Computed values

| Formula | Space group | System | Method | Surface energy [J/m2] |
|---|---|---|---|---|
| monoclinic Te2Se(100) slab | C2, #5 | 7.2 Å film | PBEsol | 0.21 |